Computed values

Task: estimate the PBE result for VOTe (No. 65).
Answer: mean density of states in a window of roughly ±0.2 eV centred on EF 0.739 states/eV per atom, spin polarization P close to the Fermi level 75.93 % and maximum spin magnetic moment on a single atom 1.481 μB

Q: What does LDA give for Cd(Cu) (next to 8 Al and 3 Co) in CoNiCu2Al6 intermetallic (No. 156) (1 in 6)?
A: The mean density of states in a window of roughly ±0.4 eV centred on EF is 0.220 states/eV per atom.

Task: estimate the PBEsol result for the (100) facet of nickel boride (Ni2B) (No. 140) (7.4 Å film).
Answer: surface energy per unit area 3.1 J/m^2

Q: What does optB88-vdW give for Bi4O4Cl3Br (Amm2)?
A: The computed energy band gap is 2.4 eV.